DFT results

When the aqueous cleavage of the Si-N bond of Si(OH)3-NHSiF3 (a cluster model of silicon nitride) by water (3 further explicit waters, in pure water, associative path) is calculated with PBE0-D3(BJ)/SMD//B3LYP-D4 (remark: this method missed its lab check; ωB97M-V's Si-N barriers are far below those from measured etch rates), the ΔG‡ at 25 °C (maximum rise in G from the reactants or any prior minimum) is 80.2 kJ/mol and the per-bond log10 TST rate (rate in s⁻¹) in water alone at T = 25 °C is -1.3.
When the aqueous cleavage of the Si-Si bond of Si(SiH3)(PH2)(OH)-SiH3 (a cluster model of silicon with phosphorus) by HF (3 further explicit waters, etchant at 1 mol/L, associative path) is calculated with r2SCAN-D4/SMD//B3LYP-D4 (remark: this method missed its lab check), the ΔG‡ at 25 °C (maximum rise in G from the reactants or any prior minimum) is 93.5 kJ/mol and the log10(k_Eyring/s⁻¹) per bond at 25 °C with 1 mol/L etchant is -3.6.
When the oxidative reaction between the HO₂⁻ ion and the Ge–H bond of GeH(SiH₃)F–H (model cluster for SiGe) in aqueous medium (explicit solvation by 3 extra waters, 1 molar etchant, oxidation in more than one elementary step) is calculated with LC-ωPBE-D3(BJ)/SMD//B3LYP-D4 (remark: this method missed its lab check; ωB97M-V's barriers for Ge and SiGe are far above those from measured etch rates), the ΔG‡ at 25 °C (maximum rise in G from the reactants or any prior minimum) is 146.3 kJ/mol and the log10(k_Eyring/s⁻¹) per bond at 25 °C with 1 mol/L etchant is -12.8.
When the aqueous cleavage of the Si-N bond of Si(NHSiH3)3-NH2 (a cluster model of silicon nitride) by water (helped by acetic acid) (with 3 extra explicit water molecules and 1 M etchant, via an associative route) is calculated with ωB97M-V/SMD//B3LYP-D4 (remark: this method missed its lab check; ωB97M-V's Si-N barriers are far below those from measured etch rates), the ΔG‡ at 25 °C (maximum rise in G from the reactants or any prior minimum) is 39.3 kJ/mol, the log10(k_Eyring/s⁻¹) per bond at 25 °C with 1 mol/L etchant is 5.9 and the log10 of the bimolecular Eyring rate constant per bond (L mol⁻¹ s⁻¹, 25 °C, dilute limit) is 6.6.
When F⁻-assisted hydrolysis of the Si–N bond in the silicon nitride cluster model SiF₃-N(SiH₃)₂ in aqueous solution (3 extra explicit H2O, [etchant] = 1 M, associative alternative to the lowest pathway found) is calculated with ωB97M-V/C-PCM//B3LYP-D4 (remark: this method missed its lab check; ωB97M-V's Si-N barriers are far below those from measured etch rates), the ΔG‡ at 25 °C (maximum rise in G from the reactants or any prior minimum) is 67.0 kJ/mol.
When the aqueous cleavage of the Si-Si bond of Si(OH)F-Si on an edge of a ten-atom cage cut from silicon and capped with H, as on a (100) face (a cluster model of silicon) by HF2⁻ (3 further explicit waters, etchant at 1 mol/L, associative path) is calculated with ωB97M-V/C-PCM//B3LYP-D4 (remark: this method missed its lab check), the ΔG‡ at 25 °C (maximum rise in G from the reactants or any prior minimum) is 26.5 kJ/mol and the log10(k_Eyring/s⁻¹) per bond at 25 °C with 1 mol/L etchant is 8.2.
We ran ωB97M-V/C-PCM//B3LYP-D4 on the aqueous cleavage of the Si-O bond of Si(CH3)2-O in the ring Si(CH3)2O(SiH2O)2 (a cluster model of a low-k organosilicate) by water (direct pathway with no adduct intermediate, in pure water, 3 extra water molecules treated explicitly) (remark: this method missed its lab check) and found that its ΔG‡ at 25 °C (maximum rise in G from the reactants or any prior minimum) is 142.5 kJ/mol and its per-bond log10 TST rate (rate in s⁻¹) in water alone at T = 25 °C is -12.2.
We ran PBE0-D3(BJ)/SMD//B3LYP-D4 on the aqueous cleavage of the Si-N bond of Si(SiH3)(NH2)2-NHSiH3 (a cluster model of silicon-rich nitride) by HF with H3O⁺ (extra explicit H2O: 3, etchant: 1 mol/L, preassociated, mechanism: associative) (remark: this method missed its lab check; probably overstates the barrier, as another protonated group would leave first; ωB97M-V's Si-N barriers are far below those from measured etch rates) and found that its ΔG‡ at 25 °C (maximum rise in G from the reactants or any prior minimum) is 35.6 kJ/mol and its lg(k/s⁻¹) per bond from Eyring theory at 25 °C and c(preassociated etchant) = 1 mol/L is 6.6.
When the Si–O bond-breaking reaction of H₃PO₄ with the tin silicate cluster Si(OH)₃-OSn(OH)₃ in water (with 3 extra explicit water molecules and 1 M etchant, via an associative route) is calculated with r2SCAN-D4/SMD//B3LYP-D4 (remark: this method missed its lab check; the metal has fewer neighbors than in many solids, so may react far more easily than its film; the metal may hold too few waters; forms with a further bridge, which can be much lower, were left out), the ΔG‡ at 25 °C (maximum rise in G from the reactants or any prior minimum) is 54.4 kJ/mol and the log10(k_Eyring/s⁻¹) per bond at 25 °C with 1 mol/L etchant is 3.3.
When the wet-etch step in which water, with the help of H₃PO₄(aq), cleaves the B-O bond of BF₂-OSi(OH)₃ (model cluster for borosilicate glass) (with 3 extra explicit water molecules and 1 M etchant, via an associative route) is calculated with LC-ωPBE-D3(BJ)/SMD//B3LYP-D4 (remark: this method missed its lab check), the maximum Gibbs energy rise from the reactants or any on- or off-path minimum to a later transition state at 25 °C is 48.7 kJ/mol and the log10(k_Eyring/s⁻¹) per bond at 25 °C with 1 mol/L etchant is 4.3.
We ran ωB97M-V/SMD//B3LYP-D4 on the aqueous cleavage of the Si-N bond of Si(NH2)3-NH2 (a cluster model of silicon nitride) by water (helped by acetic acid) (with 3 extra explicit water molecules and 1 M etchant, via an associative route) (remark: this method missed its lab check; ωB97M-V's Si-N barriers are far below those from measured etch rates) and found that its ΔG‡ at 25 °C (maximum rise in G from the reactants or any prior minimum) is 37.3 kJ/mol and its log10(k_Eyring/s⁻¹) per bond at 25 °C with 1 mol/L etchant is 6.3.
We ran ωB97M-V/SMD//B3LYP-D4 on Zr(OH)₂F–OZr(OH)₃ + H2O (aqueous Zr–O cleavage, ZrO₂ cluster model) (3 extra explicit H2O, pure water, hydrolysis reaction) (remark: this method missed its lab check; the metal has fewer neighbors than in many solids, so may react far more easily than its film; the metal may hold too few waters; ωB97M-V's barriers on metals are below measured ones; forms with a further bridge, which can be much lower, were left out) and found that its ΔG‡ at 25 °C (maximum rise in G from the reactants or any prior minimum) is 56.9 kJ/mol and its per-bond log10 TST rate (rate in s⁻¹) in water alone at T = 25 °C is 2.8.
When the aqueous cleavage of the Si-O bond of Si(OH)3-OSi(OH)3 (a cluster model of SiO2) by F⁻ (3 further explicit waters, etchant at 1 mol/L, associative path) is calculated with PBE0-D3(BJ)/SMD//B3LYP-D4 (remark: this method missed its lab check), the ΔG‡ at 25 °C (maximum rise in G from the reactants or any prior minimum) is 62.9 kJ/mol and the log10(k_Eyring/s⁻¹) per bond at 25 °C with 1 mol/L etchant is 1.8.
We ran ωB97M-V/SMD//B3LYP-D4 on the aqueous cleavage of the Nb-N bond of NbO(OH)2-NHNbO(OH)2 (a cluster model of the oxidised surface of a nitride of Nb) by H3PO4 (3 further explicit waters, etchant at 1 mol/L, a path on which the metal first binds the new group) (remark: this method missed its lab check; another path, with a much lower barrier, may be taken instead; the metal has fewer neighbors than in many solids, so may react far more easily than its film; the metal may hold too few waters; ωB97M-V's barriers on metals are below measured ones; forms with a further bridge, which can be much lower, were left out) and found that its ΔG‡ at 25 °C (maximum rise in G from the reactants or any prior minimum) is 18.3 kJ/mol and its log10(k_Eyring/s⁻¹) per bond at 25 °C with 1 mol/L etchant is 9.6.
When Si-N bond breaking by HF₂⁻(aq) in SiCN modeled as a Si(OH)₃-NHSi(CH₃)₃ cluster (with 3 extra explicit water molecules and 1 M etchant, via an associative route) is calculated with ωB97M-V/C-PCM//B3LYP-D4 (remark: this method missed its lab check; ωB97M-V's Si-N barriers are far below those from measured etch rates), the ΔG‡ at 25 °C (maximum rise in G from the reactants or any prior minimum) is 55.6 kJ/mol and the log10(k_Eyring/s⁻¹) per bond at 25 °C with 1 mol/L etchant is 3.1.
When the combined attack of HF and H₃O⁺ on a Si(OSiH₃)₂(OH)-OH cluster representing SiO₂ with Si–O bond rupture in aqueous medium (extra explicit H2O: 3, etchant: 1 mol/L, preassociated, mechanism: associative) is calculated with DLPNO-CCSD(T)/CBS//B3LYP-D4 plus ωB97M-V/SMD solvation (remark: this method missed its lab check), the ΔG‡ at 25 °C (maximum rise in G from the reactants or any prior minimum) is 73.8 kJ/mol and the lg(k/s⁻¹) per bond from Eyring theory at 25 °C and c(preassociated etchant) = 1 mol/L is -0.1.